{"compound": "TiRu2O7", "space_group": "P4_2/mnm", "method": "r2SCAN+rVV10", "density ρ [g/cm³]": 5.52, "energy relative to competing phases [meV/atom]": 41, "atomisation energy per atom [eV/atom]": 5.55}
{"compound": "antifluorite Rb2Te", "space_group": "Fm-3m", "method": "r2SCAN+rVV10", "density ρ [g/cm³]": 3.26, "energy relative to competing phases [meV/atom]": 8, "atomisation energy per atom [eV/atom]": 2.58, "observed": "Rb2Te (phase not stated): density 3.62 g/cm³ (pycnometric)"}
{"compound": "AgGeSiTe4", "space_group": "P4/nmm", "method": "r2SCAN+rVV10", "density ρ [g/cm³]": 6.54, "energy relative to competing phases [meV/atom]": 185, "atomisation energy per atom [eV/atom]": 3.04, "density of states at the Fermi level [per eV per atom]": 0.56}
{"compound": "RuWO4N", "space_group": "C2/c", "method": "r2SCAN+rVV10", "density ρ [g/cm³]": 7.80, "energy relative to competing phases [meV/atom]": 207, "atomisation energy per atom [eV/atom]": 5.87, "density of states at the Fermi level [per eV per atom]": 0.07}
{"compound": "Al2O(P2O7)", "space_group": "C2/c", "method": "DFT (r2SCAN)", "density ρ [g/cm³]": 2.78, "energy relative to competing phases [meV/atom]": 88, "atomisation energy per atom [eV/atom]": 5.83, "observed": "Al2O(P2O7) (trigonal, P3121): density 2.56 g/cm³ (single crystal, 298 K)"}
{"compound": "Sc2Zr3S5", "space_group": "P-6m2", "method": "r2SCAN+rVV10", "density ρ [g/cm³]": 4.91, "energy relative to competing phases [meV/atom]": 49, "atomisation energy per atom [eV/atom]": 6.14, "density of states at the Fermi level [per eV per atom]": 0.40}
{"compound": "Au2RuO5", "space_group": "Imma", "method": "DFT (r2SCAN)", "density ρ [g/cm³]": 8.26, "energy relative to competing phases [meV/atom]": 34, "atomisation energy per atom [eV/atom]": 3.92}
{"compound": "CaZn3S4", "space_group": "Cmc2_1", "method": "DFT (r2SCAN)", "density ρ [g/cm³]": 3.67, "energy relative to competing phases [meV/atom]": 83, "atomisation energy per atom [eV/atom]": 3.56}
{"compound": "Li7CdMn6Se7Br7", "space_group": "P3", "method": "r2SCAN+U+rVV10", "density ρ [g/cm³]": 3.71, "energy relative to competing phases [meV/atom]": 66}
{"compound": "ZrZnBi2", "space_group": "Cmc21", "method": "r2SCAN+rVV10", "density ρ [g/cm³]": 10.00, "energy relative to competing phases [meV/atom]": 52, "atomisation energy per atom [eV/atom]": 3.45, "density of states at the Fermi level [per eV per atom]": 0.29}
{"compound": "Tl2InTaS5", "space_group": "P2_1", "method": "DFT (r2SCAN)", "density ρ [g/cm³]": 6.53, "energy relative to competing phases [meV/atom]": 42, "atomisation energy per atom [eV/atom]": 4.06, "density of states at the Fermi level [per eV per atom]": 0.16}
{"compound": "Zn2ZrS4", "space_group": "P4122", "method": "r2SCAN+rVV10", "density ρ [g/cm³]": 4.16, "energy relative to competing phases [meV/atom]": 119, "atomisation energy per atom [eV/atom]": 4.30}